Simulation summary

clean Mo(110), inhibitor layer of p-toluidine (bound by toluidine → C7H8N* + ½ H2), 1.54 nm² supercell, coverage of 0.7 molecules/nm²
functional: r2SCAN+rVV10
work function: 3.80 eV